Relaxed structures from a DFT study of Cl on C's site at the Si core of the basal 90° Shockley partial in SiC (P63mc)

They can include metastable forms and reference structures, such as a clean host or a free molecule. Learned potentials proposed many of the starting structures, and made any amorphous part.

The defect in the dipole's cell (C447ClSi448, charge +1), relaxed in r2SCAN:
896
Lattice="19.5527 -20.1928 -1.5565 17.7566 20.1928 1.5522 0 0 12.3107" pbc="T T T"
Si 8.975 -2.387 -0.184
C 8.889 -5.505 -0.063
C 17.588 -17.958 -0.016
Si 19.382 -17.336 -0.011
C 19.46 -15.446 -0.012
Si 15.945 -14.787 -0.013
Si 21.249 -14.821 -0.012
C 15.974 -12.9 -0.012
C 21.286 -12.92 -0.014
Si 14.209 -12.267 -0.012
Si 19.514 -12.285 -0.012
Si 24.853 -12.315 -0.021
C 14.206 -10.397 -0.012
C 19.52 -10.395 -0.011
C 24.863 -10.403 -0.016
Si 12.429 -9.787 -0.014
Si 17.741 -9.762 -0.011
Si 23.079 -9.759 -0.012
Si 28.431 -9.781 -0.019
C 12.411 -7.915 -0.019
C 17.718 -7.872 -0.01
C 23.07 -7.85 -0.009
C 28.44 -7.846 -0.011
Si 8.883 -7.354 -0.035
Si 14.169 -7.28 -0.012
Si 30.241 -7.263 -0.032
Si 19.485 -7.24 -0.008
Si 24.845 -7.204 -0.011
C 14.127 -5.405 -0.008
C 19.43 -5.351 -0.006
C 24.819 -5.298 -0.001
C 30.267 -5.316 -0.031
Si 10.644 -4.887 -0.019
Si 5.413 -4.814 -0.021
Si 15.87 -4.747 -0.005
Si 21.192 -4.705 -0.006
Si 32.098 -4.705 -0.018
Si 26.598 -4.627 0.011
C 10.652 -3.056 -0.008
C 5.494 -2.927 -0.019
C 15.768 -2.857 0.003
C 21.071 -2.811 -0.008
C 32.204 -2.785 -0.036
C 26.491 -2.735 0.034
Si 13.985 -2.254 0.005
Si 3.798 -2.238 0.01
Si 19.255 -2.196 -0.002
Si 24.592 -2.106 0.011
C 13.781 -0.366 0.029
C 19.047 -0.311 0.001
C 36.02 -0.299 -0.009
C 4.059 -0.346 0.07
Si 5.938 0.242 0.122
Si 11.99 0.227 0.072
Si 27.186 0.618 0.323
Si 9.407 0.202 1.201
C 8.073 -3.029 1.363
Si 25.152 0.373 1.424
C 8.968 2.094 1.413
C 20.239 -17.978 1.532
C 22.124 -15.465 1.528
C 16.813 -15.426 1.526
Si 23.923 -14.852 1.521
Si 18.591 -14.802 1.526
C 13.328 -12.878 1.526
C 18.626 -12.909 1.526
C 23.955 -12.94 1.521
Si 16.859 -12.276 1.526
Si 22.179 -12.296 1.525
C 11.55 -10.408 1.525
C 16.86 -10.395 1.527
C 22.19 -10.396 1.527
C 27.538 -10.416 1.522
Si 9.772 -9.807 1.523
Si 15.084 -9.772 1.527
Si 20.406 -9.761 1.528
Si 25.752 -9.769 1.525
C 9.764 -7.943 1.511
C 15.061 -7.891 1.526
C 20.386 -7.864 1.531
C 25.748 -7.846 1.53
Si 11.529 -7.324 1.526
Si 16.821 -7.254 1.53
Si 22.159 -7.227 1.531
Si 27.524 -7.239 1.534
C 6.258 -5.457 1.515
C 11.507 -5.464 1.529
C 16.768 -5.37 1.533
C 22.109 -5.336 1.534
C 27.533 -5.295 1.546
Si 29.354 -4.99 1.531
Si 8.031 -4.878 1.457
Si 13.24 -4.786 1.53
Si 18.52 -4.724 1.534
Si 23.875 -4.675 1.536
C 2.895 -2.872 1.54
C 13.165 -2.896 1.543
C 18.404 -2.832 1.538
C 23.74 -2.789 1.543
Cl 29.433 -2.744 1.522
Si 6.377 -2.359 1.526
Si 11.395 -2.311 1.527
Si 16.604 -2.216 1.544
Si 21.916 -2.17 1.537
Si 33.149 -2.147 1.523
C 1.352 -0.316 1.549
C 21.678 -0.289 1.539
C 33.369 -0.265 1.498
Si 19.884 0.33 1.545
Si 35.183 0.349 1.522
Si 29.912 0.391 1.516
C 3.358 2.195 1.55
C 19.718 2.222 1.546
C 30.096 2.282 1.55
Si 5.187 2.796 1.543
Si 10.754 2.754 1.516
Si 16.152 2.82 1.548
Si 21.463 2.867 1.545
Si 31.866 2.906 1.54
C 5.251 4.697 1.535
C 10.689 4.658 1.531
C 16.067 4.712 1.544
C 21.394 4.752 1.547
C 31.928 4.786 1.541
Si 7.059 5.304 1.508
Si 12.471 5.31 1.54
Si 17.839 5.353 1.545
Si 28.423 5.461 1.545
C 7.078 7.226 1.526
C 12.445 7.223 1.541
C 17.799 7.25 1.544
C 23.119 7.279 1.548
C 28.426 7.324 1.541
Si 10.656 7.843 1.537
Si 16.016 7.866 1.544
Si 21.343 7.884 1.545
Si 26.65 7.916 1.547
C 10.66 9.766 1.54
C 16.009 9.764 1.544
C 21.33 9.764 1.543
C 26.644 9.777 1.538
Si 14.234 10.395 1.543
Si 19.561 10.393 1.544
Si 24.868 10.382 1.54
C 24.866 12.25 1.535
C 14.254 12.308 1.545
C 19.574 12.286 1.544
Si 16.048 12.925 1.546
Si 21.351 12.896 1.542
C 16.101 14.824 1.548
C 21.392 14.779 1.542
Si 17.903 15.449 1.548
Si 16.277 18 1.549
Si 26.766 -1.651 1.6
C 11.154 -0.422 1.593
C 16.385 -0.33 1.561
Si 3.161 0.304 1.567
Si 14.567 0.284 1.585
C 14.38 2.178 1.551
C 24.917 2.319 1.565
Si 26.645 2.98 1.593
C 26.664 4.842 1.572
Si 23.149 5.397 1.553
C 18.015 17.346 1.554
C 28.151 -0.229 1.71
C 6.748 -0.523 1.757
C 8.278 -0.528 2.471
Si 8.81 -2.359 2.906
Si 8.883 -7.34 3.045
C 8.878 -5.48 3.02
Si 10.618 -4.832 3.05
C 30.845 -0.212 3.034
Si 7.945 2.716 2.971
C 7.956 4.64 3.026
C 17.584 -17.959 3.064
Si 19.377 -17.335 3.068
C 19.457 -15.445 3.066
Si 15.954 -14.774 3.066
Si 21.246 -14.82 3.066
C 15.979 -12.893 3.066
C 21.284 -12.92 3.064
Si 14.21 -12.271 3.067
Si 19.513 -12.285 3.066
Si 24.855 -12.316 3.059
C 14.207 -10.401 3.066
C 19.52 -10.395 3.067
C 24.865 -10.403 3.065
Si 12.431 -9.792 3.063
Si 17.74 -9.764 3.067
Si 23.08 -9.759 3.067
Si 28.43 -9.78 3.066
C 12.417 -7.925 3.059
C 17.716 -7.873 3.069
C 23.07 -7.849 3.07
C 28.44 -7.845 3.075
Si 14.171 -7.281 3.064
Si 30.242 -7.262 3.087
Si 19.484 -7.24 3.07
Si 24.846 -7.203 3.072
C 14.13 -5.405 3.065
C 19.427 -5.353 3.073
C 24.821 -5.297 3.071
C 30.269 -5.315 3.09
Si 5.414 -4.819 3.064
Si 15.87 -4.745 3.072
Si 21.189 -4.706 3.073
Si 32.104 -4.712 3.075
Si 26.596 -4.618 3.089
C 5.5 -2.941 3.072
C 10.575 -2.937 3.057
C 15.765 -2.852 3.08
C 21.063 -2.815 3.078
C 32.219 -2.803 3.088
C 26.48 -2.721 3.134
Si 3.793 -2.248 3.079
Si 13.976 -2.247 3.087
Si 19.25 -2.196 3.079
Si 24.6 -2.096 3.068
C 13.695 -0.366 3.142
C 3.977 -0.35 3.109
C 19.035 -0.313 3.078
C 36.011 -0.298 3.073
C 24.326 -0.22 3.05
Si 5.771 0.24 3.145
Si 0.518 0.326 3.092
Si 17.24 0.311 3.089
Si 22.521 0.373 3.069
Si 32.598 0.395 3.056
C 6.072 2.13 3.067
C 11.662 2.119 3.087
C 17.065 2.205 3.085
C 22.34 2.256 3.088
C 32.723 2.271 3.075
C 27.53 2.391 3.144
Si 2.495 2.832 3.092
Si 13.453 2.78 3.091
Si 18.821 2.843 3.083
Si 24.072 2.911 3.09
Si 34.499 2.884 3.075
Si 29.275 3.009 3.084
C 13.377 4.68 3.081
C 18.739 4.731 3.083
C 24.031 4.793 3.101
C 29.305 4.856 3.077
Si 9.76 5.273 3.065
Si 15.158 5.331 3.084
Si 20.5 5.373 3.085
Si 25.779 5.443 3.103
Si 31.072 5.445 3.078
C 9.759 7.204 3.075
C 15.124 7.237 3.083
C 20.463 7.263 3.084
C 25.77 7.31 3.09
Si 7.978 7.853 3.069
Si 13.337 7.852 3.082
Si 18.685 7.876 3.083
Si 23.994 7.901 3.086
Si 29.31 7.922 3.08
C 13.336 9.762 3.083
C 18.673 9.765 3.082
C 23.984 9.769 3.08
Si 11.558 10.398 3.081
Si 16.903 10.395 3.082
Si 22.213 10.388 3.081
C 11.573 12.329 3.084
C 16.921 12.297 3.084
C 22.218 12.269 3.08
Si 13.374 12.94 3.083
Si 18.706 12.915 3.083
Si 23.992 12.867 3.073
C 18.758 14.807 3.086
C 13.416 14.857 3.083
Si 20.546 15.426 3.084
Si 15.237 15.468 3.085
C 15.337 17.37 3.086
Si 18.924 17.981 3.093
Si 11.819 0.218 3.188
Si 30.595 -1.992 3.35
Si 27.867 0.585 3.422
Si 8.342 0.212 4.293
C 8.059 -3.008 4.496
Si 29.954 0.579 4.486
C 8.797 2.08 4.503
C 20.238 -17.976 4.605
C 22.123 -15.464 4.603
C 16.809 -15.431 4.604
Si 23.923 -14.85 4.597
Si 18.589 -14.805 4.606
C 13.324 -12.885 4.605
C 18.625 -12.911 4.605
C 23.954 -12.939 4.597
Si 16.858 -12.276 4.606
Si 22.179 -12.295 4.603
C 11.55 -10.408 4.602
C 16.86 -10.395 4.607
C 22.19 -10.395 4.606
C 27.538 -10.415 4.601
Si 9.773 -9.807 4.598
Si 15.084 -9.771 4.605
Si 20.407 -9.76 4.606
Si 25.758 -9.758 4.604
C 9.765 -7.944 4.584
C 15.06 -7.889 4.604
C 20.388 -7.861 4.608
C 25.76 -7.831 4.608
Si 11.527 -7.322 4.589
Si 16.82 -7.254 4.607
Si 22.162 -7.223 4.609
Si 27.54 -7.187 4.617
C 6.259 -5.463 4.597
C 11.506 -5.458 4.582
C 16.767 -5.37 4.611
C 22.115 -5.329 4.612
C 27.536 -5.245 4.624
Si 8.023 -4.869 4.556
Si 13.246 -4.797 4.604
Si 18.519 -4.724 4.613
Si 23.885 -4.665 4.612
Si 29.333 -4.619 4.617
C 2.898 -2.866 4.62
C 13.179 -2.917 4.614
C 18.401 -2.833 4.618
C 23.759 -2.77 4.622
C 29.356 -2.634 4.607
Si 11.414 -2.364 4.627
Si 6.381 -2.3 4.608
Si 16.604 -2.216 4.62
Si 21.916 -2.169 4.618
Si 33.181 -2.165 4.635
C 1.367 -0.316 4.639
C 16.398 -0.33 4.628
C 21.662 -0.291 4.597
C 33.379 -0.276 4.607
Si 14.591 0.286 4.643
Si 19.874 0.329 4.613
Si 35.18 0.348 4.618
Si 25.081 0.397 4.605
C 3.373 2.189 4.633
C 14.395 2.18 4.625
C 19.712 2.222 4.623
C 24.955 2.291 4.639
C 30.145 2.409 4.619
Si 10.684 2.681 4.6
Si 5.207 2.781 4.627
Si 16.159 2.823 4.624
Si 21.456 2.868 4.621
Si 31.898 2.952 4.617
C 10.656 4.617 4.611
C 5.258 4.686 4.615
C 16.071 4.714 4.622
C 21.39 4.753 4.625
C 26.663 4.838 4.647
C 31.945 4.816 4.617
Si 7.066 5.29 4.588
Si 12.454 5.29 4.617
Si 17.841 5.355 4.623
Si 23.141 5.412 4.626
Si 28.424 5.452 4.627
C 7.081 7.219 4.605
C 12.437 7.213 4.618
C 17.8 7.251 4.622
C 23.115 7.288 4.624
C 28.427 7.318 4.621
Si 10.654 7.843 4.615
Si 16.017 7.866 4.621
Si 21.341 7.888 4.623
Si 26.65 7.915 4.624
C 10.659 9.766 4.619
C 16.009 9.765 4.621
C 21.328 9.766 4.621
C 26.644 9.775 4.615
Si 14.234 10.397 4.621
Si 19.56 10.394 4.621
Si 24.869 10.383 4.617
C 14.254 12.311 4.622
C 19.573 12.285 4.622
C 24.867 12.254 4.612
Si 16.048 12.926 4.622
Si 21.35 12.896 4.62
C 16.1 14.825 4.623
C 21.391 14.778 4.621
Si 17.903 15.45 4.625
C 18.013 17.349 4.63
Si 16.273 18.001 4.628
Si 27.324 -2.045 4.661
C 6.596 -0.403 4.687
Si 3.189 0.299 4.666
Si 26.663 2.98 4.671
C 11.023 -0.535 4.837
C 26.881 -0.219 4.777
C 9.482 -0.555 5.514
Si 8.975 -2.387 5.971
C 17.587 -17.961 6.138
Si 19.38 -17.337 6.144
C 19.46 -15.447 6.143
Si 15.943 -14.788 6.142
Si 21.248 -14.822 6.143
C 15.972 -12.901 6.143
C 21.285 -12.92 6.142
Si 14.207 -12.269 6.142
Si 19.514 -12.285 6.143
Si 24.853 -12.312 6.136
C 14.205 -10.398 6.142
C 19.52 -10.395 6.144
C 24.865 -10.399 6.141
Si 12.428 -9.787 6.141
Si 17.741 -9.762 6.144
Si 23.082 -9.755 6.144
Si 28.433 -9.769 6.14
C 12.41 -7.915 6.136
C 17.718 -7.872 6.146
C 23.074 -7.844 6.147
C 28.444 -7.835 6.146
Si 8.883 -7.354 6.12
Si 14.169 -7.28 6.143
Si 19.485 -7.239 6.147
Si 24.853 -7.197 6.148
Si 30.234 -7.216 6.141
C 8.889 -5.505 6.092
C 14.126 -5.405 6.148
C 30.266 -5.291 6.131
Si 10.644 -4.887 6.137
Si 5.413 -4.814 6.134
Si 32.089 -4.693 6.145
C 10.652 -3.056 6.147
C 5.495 -2.927 6.136
C 32.177 -2.78 6.139
C 24.225 -0.258 6.119
C 36.024 -0.301 6.148
C 30.65 -0.209 6.074
Si 22.475 0.352 6.137
Si 32.509 0.385 6.124
C 11.688 2.12 6.143
Si 7.956 2.72 6.09
C 7.959 4.643 6.126
Si 9.761 5.277 6.145
Si 7.978 7.855 6.147
C 19.429 -5.351 6.151
C 24.826 -5.284 6.153
Si 15.87 -4.747 6.151
Si 21.191 -4.704 6.151
Si 26.61 -4.614 6.186
C 15.767 -2.856 6.159
C 21.064 -2.812 6.157
C 26.561 -2.679 6.246
Si 13.984 -2.254 6.16
Si 3.798 -2.238 6.165
Si 19.249 -2.196 6.158
Si 24.611 -2.11 6.171
Si 30.387 -2.099 6.157
C 13.781 -0.366 6.185
C 4.06 -0.346 6.225
C 19.04 -0.312 6.163
Si 11.989 0.227 6.227
Si 0.514 0.327 6.166
Si 17.232 0.311 6.172
C 6.102 2.139 6.183
C 17.063 2.204 6.167
C 22.342 2.248 6.156
C 32.705 2.263 6.152
C 27.515 2.358 6.221
Si 2.493 2.836 6.166
Si 13.465 2.792 6.155
Si 18.821 2.841 6.164
Si 24.061 2.936 6.158
Si 34.49 2.876 6.156
Si 29.263 2.962 6.174
C 13.382 4.687 6.157
C 18.739 4.73 6.163
C 24.027 4.804 6.162
C 29.294 4.828 6.166
Si 15.161 5.335 6.159
Si 20.5 5.372 6.164
Si 25.78 5.446 6.179
Si 31.064 5.434 6.158
C 9.759 7.207 6.153
C 15.125 7.239 6.159
C 20.463 7.262 6.163
C 25.77 7.312 6.166
Si 13.337 7.852 6.157
Si 18.685 7.876 6.162
Si 23.993 7.902 6.163
Si 29.31 7.924 6.158
C 13.337 9.761 6.158
C 18.673 9.765 6.16
C 23.984 9.769 6.157
Si 11.56 10.397 6.162
Si 16.902 10.395 6.16
Si 22.213 10.388 6.159
C 11.581 12.32 6.17
C 16.921 12.297 6.161
C 22.218 12.269 6.158
Si 13.377 12.939 6.165
Si 18.705 12.916 6.161
Si 23.993 12.864 6.153
C 13.421 14.846 6.166
C 18.758 14.808 6.163
Si 20.547 15.429 6.162
Si 15.239 15.461 6.166
C 15.36 17.361 6.171
Si 18.926 17.981 6.173
Si 5.938 0.242 6.278
Si 27.159 0.545 6.514
Si 9.406 0.202 7.357
C 8.073 -3.029 7.518
Si 8.031 -4.878 7.613
Si 25.072 0.535 7.569
C 8.968 2.094 7.569
C 20.239 -17.978 7.686
C 22.124 -15.465 7.683
C 16.811 -15.428 7.68
Si 23.924 -14.851 7.676
Si 18.59 -14.803 7.681
C 13.328 -12.877 7.682
C 18.625 -12.91 7.681
C 23.955 -12.939 7.676
Si 16.859 -12.276 7.681
Si 22.18 -12.294 7.68
C 11.55 -10.407 7.681
C 16.86 -10.395 7.681
C 22.191 -10.394 7.682
C 27.539 -10.412 7.677
Si 9.772 -9.806 7.679
Si 15.084 -9.772 7.681
Si 20.407 -9.76 7.683
Si 25.759 -9.757 7.68
C 9.764 -7.942 7.667
C 15.061 -7.891 7.681
C 20.389 -7.861 7.686
C 25.762 -7.832 7.685
Si 11.528 -7.324 7.681
Si 16.821 -7.254 7.685
Si 22.163 -7.224 7.686
Si 27.545 -7.192 7.688
C 6.258 -5.457 7.671
C 11.507 -5.464 7.685
C 16.767 -5.371 7.689
C 22.114 -5.33 7.689
C 27.557 -5.267 7.699
Si 13.239 -4.786 7.686
Si 18.519 -4.724 7.69
Si 23.884 -4.673 7.692
Si 29.38 -4.664 7.685
C 2.898 -2.872 7.696
C 13.165 -2.896 7.699
C 18.399 -2.833 7.695
C 23.766 -2.781 7.698
C 29.451 -2.763 7.682
Si 6.377 -2.359 7.681
Si 11.395 -2.311 7.682
Si 16.601 -2.216 7.701
Si 21.922 -2.173 7.695
Si 33.141 -2.166 7.678
C 11.154 -0.422 7.748
C 1.354 -0.316 7.704
C 16.383 -0.331 7.719
C 21.685 -0.291 7.696
C 33.372 -0.276 7.651
Si 3.162 0.303 7.722
Si 14.565 0.284 7.741
Si 19.885 0.329 7.703
Si 35.177 0.344 7.676
Si 29.924 0.411 7.67
C 3.359 2.194 7.705
C 14.38 2.178 7.707
C 19.722 2.221 7.702
C 30.087 2.297 7.707
C 24.91 2.387 7.711
Si 5.188 2.796 7.699
Si 10.753 2.754 7.671
Si 16.152 2.82 7.704
Si 21.467 2.865 7.701
Si 31.862 2.905 7.695
C 5.251 4.697 7.69
C 10.689 4.658 7.687
C 16.067 4.712 7.7
C 21.395 4.75 7.704
C 31.924 4.785 7.696
C 26.665 4.85 7.726
Si 7.059 5.304 7.664
Si 12.471 5.311 7.696
Si 17.838 5.354 7.701
Si 23.146 5.403 7.709
Si 28.423 5.467 7.701
C 7.078 7.227 7.682
C 12.445 7.224 7.696
C 17.799 7.25 7.7
C 23.119 7.282 7.704
C 28.426 7.328 7.696
Si 10.656 7.846 7.694
Si 16.016 7.866 7.699
Si 21.343 7.886 7.701
Si 26.649 7.919 7.702
C 10.658 9.767 7.698
C 16.009 9.764 7.699
C 21.33 9.765 7.698
C 26.644 9.779 7.693
Si 14.234 10.395 7.699
Si 19.561 10.393 7.699
Si 24.867 10.382 7.696
C 24.866 12.25 7.69
C 14.256 12.307 7.701
C 19.574 12.286 7.699
Si 16.048 12.925 7.701
Si 21.351 12.897 7.697
C 16.101 14.822 7.703
C 21.392 14.779 7.698
Si 17.903 15.448 7.704
C 18.019 17.345 7.71
Si 16.281 17.998 7.71
Si 27.646 -2.083 7.758
Si 26.658 2.997 7.752
C 6.748 -0.523 7.913
C 28.161 -0.236 7.873
C 8.278 -0.528 8.627
Si 8.81 -2.359 9.061
Si 7.945 2.716 9.127
C 17.584 -17.958 9.217
Si 19.378 -17.335 9.222
C 19.457 -15.445 9.221
Si 15.956 -14.773 9.219
Si 21.246 -14.82 9.22
C 15.98 -12.892 9.221
C 21.284 -12.919 9.219
Si 14.211 -12.269 9.222
Si 19.513 -12.285 9.22
Si 24.855 -12.314 9.213
C 14.208 -10.4 9.221
C 19.52 -10.395 9.222
C 24.867 -10.4 9.218
Si 12.431 -9.792 9.219
Si 17.741 -9.764 9.222
Si 23.082 -9.756 9.221
Si 28.433 -9.769 9.217
C 12.417 -7.925 9.215
C 17.717 -7.873 9.223
C 23.075 -7.845 9.224
C 28.444 -7.837 9.226
Si 8.883 -7.34 9.201
Si 14.171 -7.282 9.219
Si 19.484 -7.24 9.225
Si 24.854 -7.2 9.224
Si 30.235 -7.217 9.224
C 8.878 -5.48 9.175
C 14.13 -5.406 9.221
C 19.428 -5.352 9.228
C 24.83 -5.29 9.226
C 30.269 -5.293 9.236
Si 5.414 -4.819 9.22
Si 10.617 -4.832 9.205
Si 15.869 -4.745 9.228
Si 21.19 -4.706 9.229
Si 32.096 -4.701 9.223
Si 26.615 -4.619 9.228
C 5.5 -2.942 9.228
C 10.575 -2.937 9.212
C 15.763 -2.853 9.237
C 21.063 -2.816 9.229
C 32.198 -2.8 9.225
C 26.574 -2.686 9.233
Si 3.793 -2.248 9.235
Si 13.975 -2.248 9.243
Si 19.251 -2.198 9.233
Si 24.661 -2.114 9.209
Si 30.43 -2.103 9.179
C 19.038 -0.314 9.234
C 36.013 -0.299 9.226
C 24.412 -0.233 9.168
C 30.829 -0.242 9.158
Si 0.518 0.325 9.246
Si 17.241 0.311 9.245
Si 22.55 0.361 9.216
Si 32.575 0.374 9.198
C 6.072 2.13 9.222
C 11.661 2.119 9.242
C 17.068 2.205 9.24
C 22.354 2.248 9.243
C 32.719 2.262 9.226
Si 2.496 2.832 9.246
Si 13.452 2.78 9.246
Si 18.823 2.843 9.239
Si 34.495 2.879 9.227
Si 29.274 3.014 9.24
C 7.956 4.64 9.181
C 13.377 4.68 9.237
C 18.74 4.731 9.239
C 29.302 4.86 9.234
Si 9.76 5.274 9.22
Si 15.158 5.332 9.239
Si 20.501 5.372 9.241
Si 31.072 5.446 9.234
C 9.758 7.205 9.23
C 15.123 7.238 9.238
C 20.464 7.262 9.24
C 25.77 7.315 9.244
Si 7.978 7.857 9.224
Si 13.336 7.854 9.237
Si 18.685 7.875 9.238
Si 23.993 7.902 9.243
Si 29.311 7.924 9.236
C 13.334 9.765 9.238
C 18.674 9.764 9.238
C 23.983 9.769 9.236
Si 11.556 10.41 9.236
Si 16.903 10.395 9.238
Si 22.213 10.389 9.237
C 11.573 12.34 9.238
C 16.922 12.296 9.239
C 22.218 12.27 9.235
Si 13.372 12.945 9.238
Si 18.706 12.915 9.239
Si 23.992 12.867 9.229
C 18.758 14.806 9.241
C 13.418 14.85 9.238
Si 20.547 15.426 9.239
Si 15.233 15.466 9.24
C 15.343 17.366 9.241
Si 18.927 17.98 9.248
C 13.694 -0.366 9.298
C 3.978 -0.35 9.264
Si 5.771 0.24 9.301
Si 11.819 0.218 9.344
C 27.528 2.383 9.295
Si 24.071 2.929 9.265
C 24.032 4.8 9.258
Si 25.781 5.451 9.26
Si 27.867 0.57 9.577
Si 8.342 0.212 10.448
Si 29.964 0.58 10.594
C 9.765 -7.945 10.739
Si 11.527 -7.322 10.745
C 11.506 -5.458 10.738
Si 8.023 -4.869 10.712
Si 29.335 -4.623 10.75
C 8.059 -3.008 10.652
C 23.777 -2.774 10.747
C 29.358 -2.64 10.744
Si 33.183 -2.164 10.73
C 21.687 -0.291 10.744
C 8.797 2.08 10.658
Si 7.066 5.291 10.743
C 20.237 -17.976 10.76
C 22.123 -15.463 10.758
C 16.811 -15.427 10.759
Si 23.923 -14.85 10.751
Si 18.591 -14.803 10.761
C 13.328 -12.88 10.761
C 18.626 -12.91 10.76
C 23.954 -12.939 10.751
Si 16.859 -12.276 10.761
Si 22.179 -12.295 10.757
C 11.551 -10.408 10.758
C 16.86 -10.395 10.762
C 22.19 -10.395 10.759
C 27.538 -10.416 10.752
Si 9.773 -9.807 10.754
Si 15.084 -9.77 10.76
Si 20.407 -9.76 10.761
Si 25.758 -9.759 10.757
C 15.06 -7.889 10.76
C 20.389 -7.861 10.763
C 25.76 -7.833 10.763
Si 16.821 -7.254 10.762
Si 22.163 -7.224 10.763
Si 27.541 -7.191 10.761
C 6.259 -5.463 10.752
C 16.767 -5.37 10.766
C 22.117 -5.329 10.766
C 27.539 -5.254 10.775
Si 13.246 -4.797 10.76
Si 18.52 -4.725 10.768
Si 23.889 -4.667 10.762
C 2.898 -2.866 10.776
C 13.179 -2.918 10.77
C 18.402 -2.833 10.772
Si 11.414 -2.365 10.782
Si 6.381 -2.3 10.764
Si 16.604 -2.216 10.775
Si 21.931 -2.171 10.759
Si 27.338 -2.05 10.838
C 6.596 -0.404 10.843
C 1.367 -0.316 10.794
C 16.399 -0.331 10.782
C 33.379 -0.275 10.753
Si 3.189 0.299 10.821
Si 14.592 0.286 10.798
Si 19.887 0.329 10.763
Si 35.181 0.348 10.765
Si 25.116 0.395 10.779
C 3.373 2.189 10.789
C 14.396 2.18 10.78
C 19.717 2.221 10.776
C 24.964 2.287 10.795
C 30.153 2.41 10.765
Si 10.684 2.681 10.755
Si 5.207 2.781 10.782
Si 16.16 2.823 10.779
Si 21.462 2.865 10.781
Si 26.669 2.992 10.822
Si 31.902 2.953 10.764
C 10.656 4.618 10.766
C 5.258 4.686 10.77
C 16.071 4.714 10.777
C 21.393 4.751 10.78
C 26.664 4.847 10.798
C 31.948 4.818 10.771
Si 12.453 5.291 10.772
Si 17.841 5.355 10.778
Si 23.144 5.408 10.79
Si 28.427 5.456 10.785
C 7.081 7.219 10.759
C 12.437 7.213 10.773
C 17.8 7.251 10.777
C 23.116 7.286 10.782
C 28.428 7.321 10.777
Si 10.654 7.846 10.769
Si 16.017 7.866 10.776
Si 21.342 7.887 10.779
Si 26.651 7.915 10.782
C 10.659 9.767 10.772
C 16.009 9.764 10.776
C 21.329 9.765 10.776
C 26.644 9.775 10.771
Si 14.235 10.398 10.775
Si 19.56 10.393 10.777
Si 24.869 10.384 10.773
C 14.255 12.31 10.776
C 19.573 12.285 10.777
C 24.867 12.254 10.767
Si 16.048 12.926 10.777
Si 21.35 12.896 10.775
C 16.101 14.823 10.778
C 21.391 14.778 10.776
Si 17.903 15.449 10.78
C 18.018 17.348 10.785
Si 16.278 17.999 10.777
C 26.905 -0.225 10.941
C 11.023 -0.535 10.993
C 9.482 -0.555 11.669
Si 30.568 -1.989 11.982
C 30.677 -0.179 12.204
Si 7.956 2.72 12.246
C 24.217 -0.268 12.252
Si 0.513 0.327 12.321
Si 17.236 0.311 12.324
Si 22.487 0.357 12.297
Si 32.536 0.406 12.269
C 6.102 2.139 12.338
C 11.688 2.12 12.298
C 17.064 2.204 12.32
C 22.339 2.248 12.315
C 32.713 2.273 12.304
Si 2.493 2.836 12.321
Si 13.465 2.792 12.31
Si 18.822 2.84 12.318
Si 24.075 2.904 12.338
Si 34.497 2.882 12.309
Si 29.283 2.974 12.322
C 7.959 4.643 12.28
C 13.382 4.687 12.312
C 18.74 4.729 12.317
C 24.032 4.787 12.321
C 29.308 4.838 12.323
Si 9.761 5.277 12.3
Si 15.161 5.335 12.313
Si 20.501 5.371 12.319
Si 25.779 5.44 12.337
Si 31.071 5.44 12.313
C 9.76 7.207 12.307
C 15.125 7.238 12.314
C 20.463 7.262 12.317
C 25.77 7.309 12.322
Si 7.978 7.855 12.3
Si 13.337 7.852 12.311
Si 18.685 7.875 12.316
Si 23.994 7.9 12.32
Si 29.312 7.924 12.315
C 13.337 9.761 12.312
C 18.673 9.764 12.316
C 23.984 9.768 12.313
Si 11.56 10.396 12.309
Si 16.902 10.395 12.315
Si 22.213 10.388 12.314
C 11.581 12.32 12.308
C 16.921 12.297 12.317
C 22.218 12.268 12.313
Si 13.377 12.938 12.315
Si 18.705 12.916 12.316
Si 23.993 12.864 12.308
C 13.421 14.845 12.319
C 18.758 14.808 12.318
Si 20.547 15.429 12.318
Si 15.239 15.461 12.318
C 15.362 17.361 12.317
Si 18.926 17.981 12.328
C 27.542 2.41 12.359
